- TiVFeCo (F-43m, cubic): TPSS density of states N(E) averaged over approximately E_F ± 0.2 eV 0.875 states/eV per atom, mean Fermi speed 2.309 10⁵ m/s, electron spin polarization in an energy window around E_F 64.08 %, largest local spin magnetic moment μ_spin 1.158 μB
- W2Ru (Cmcm, orthorhombic): PBEsol density of states N(E) averaged over approximately E_F ± 0.2 eV 0.816 states/eV per atom
- h-TiAl2, (100) plane strained biaxially by +2.25%: optB86b-vdW density of states N(E) averaged over approximately E_F ± 0.2 eV 0.439 states/eV per atom
- CoRhPtNi (Pmmm, orthorhombic): LDA density of states N(E) averaged over approximately E_F ± 0.2 eV 1.496 states/eV per atom, mean Fermi speed 2.865 10⁵ m/s, electron spin polarization in an energy window around E_F -22.78 %, largest local spin magnetic moment μ_spin 1.700 μB
- HTT La2NiO4, (001) plane strained biaxially by -1%: PBEsol density of states N(E) averaged over approximately E_F ± 0.2 eV 0.277 states/eV per atom, electron spin polarization in an energy window around E_F -63.41 %, largest local spin magnetic moment μ_spin 0.274 μB [expt.: unstrained La2NiO4 (phase not stated): ordered moment = 1.68 μB (for Ni, neutron diffraction)]
- Zr2GeP3 (P-4m2, tetragonal), at the lattice parameters of Zr2GeAs3: TASK density of states N(E) averaged over approximately E_F ± 0.2 eV 0.313 states/eV per atom
- KU2Te6 (Immm, orthorhombic), +0.75% axial strain in the [001] direction: LDA density of states N(E) averaged over approximately E_F ± 0.2 eV 1.945 states/eV per atom, electron spin polarization in an energy window around E_F 92.73 %, largest local spin magnetic moment μ_spin 1.831 μB, strain energy per atom 0.081 meV/atom, stress along the uniaxial loading direction (positive for tension) 0.217 GPa
- AuNiO2 (C2/c, monoclinic), at the lattice parameters of AgNiO2: MS-PBEl density of states N(E) averaged over approximately E_F ± 0.2 eV 0.406 states/eV per atom, electron spin polarization in an energy window around E_F 73.21 %, largest local spin magnetic moment μ_spin 1.144 μB
- Ga3Al2N4P (R3m), +2.4% uniaxial strain along [0001], other dimensions held: MS-B86bl density of states N(E) averaged over approximately E_F ± 0.2 eV 0.065 states/eV per atom
- Ta3Nb2Ru3 (Cmmm, orthorhombic): r²SCAN density of states N(E) averaged over approximately E_F ± 0.2 eV 0.630 states/eV per atom
- Ti3MoIr4 (R-3m, rhombohedral), at the lattice parameters of Ti3MoCo4: PBEsol density of states N(E) averaged over approximately E_F ± 0.2 eV 0.679 states/eV per atom
- MnCoSn (I4mm, tetragonal): LDA (VWN) density of states N(E) averaged over approximately E_F ± 0.2 eV 1.091 states/eV per atom, mean Fermi speed 2.578 10⁵ m/s, electron spin polarization in an energy window around E_F -47.48 %, largest local spin magnetic moment μ_spin 2.921 μB
- rutile WO2 (P42/mnm), -0.5% biaxial strain in the (100) plane: HSE06 density of states N(E) averaged over approximately E_F ± 0.2 eV 0.145 states/eV per atom
- Sc5AsTe4 (Immm): HSE06 density of states N(E) averaged over approximately E_F ± 0.2 eV 0.563 states/eV per atom
- Co2PtNiSi4 (Amm2, orthorhombic): r2SCAN+rVV10 density of states N(E) averaged over approximately E_F ± 0.2 eV 0.241 states/eV per atom, electron spin polarization in an energy window around E_F -32.51 %, largest local spin magnetic moment μ_spin 0.551 μB
- LaNiO3 (R-3c, rhombohedral), +1.2% axial strain in the [1-100] direction: r2SCAN+SOC (remark: doubtful: the differences between the cells may be largely numerical noise or rounding) density of states N(E) averaged over approximately E_F ± 0.2 eV 0.293 states/eV per atom
- Nb2PtNiCu2Al2 (P-4m2, tetragonal): rVV10 density of states N(E) averaged over approximately E_F ± 0.2 eV 0.584 states/eV per atom
- TaPd2In (P4/mmm, tetragonal): r2SCAN+SOC density of states N(E) averaged over approximately E_F ± 0.2 eV 0.676 states/eV per atom, mean Fermi speed 3.623 10⁵ m/s
- VCoGe2 (P4/nmm), +1% biaxial strain in the (001) plane, other dimensions held: MS1 density of states N(E) averaged over approximately E_F ± 0.2 eV 0.664 states/eV per atom
- Rh2Ga2Sn (P-3m1, trigonal): HSE12 density of states N(E) averaged over approximately E_F ± 0.2 eV 0.308 states/eV per atom
- MnRu2Co (I4/mmm, tetragonal): r²SCAN (remark: not the ground state) density of states N(E) averaged over approximately E_F ± 0.2 eV 1.165 states/eV per atom, mean Fermi speed 3.626 10⁵ m/s, electron spin polarization in an energy window around E_F 13.48 %, largest local spin magnetic moment μ_spin 2.905 μB
- FeGe2 (I4/mcm, tetragonal), +1.5% axial strain in the [001] direction: LAK density of states N(E) averaged over approximately E_F ± 0.2 eV 0.362 states/eV per atom, electron spin polarization in an energy window around E_F 7.58 %, largest local spin magnetic moment μ_spin 2.535 μB, strain energy per atom 1.912 meV/atom, stress along the uniaxial loading direction (positive for tension) 2.719 GPa [expt.: unstrained FeGe2 (I4/mcm): ordered moment = 1 μB (for Fe, 4.2 K, approximate)]
- ScAuCd (P4/mmm, tetragonal): optB88-vdW density of states N(E) averaged over approximately E_F ± 0.2 eV 0.623 states/eV per atom
- Zr4CrMn3 (P4/mmm): PBEsol (remark: doubtful) density of states N(E) averaged over approximately E_F ± 0.2 eV 1.281 states/eV per atom, electron spin polarization in an energy window around E_F -14.82 %, largest local spin magnetic moment μ_spin 1.860 μB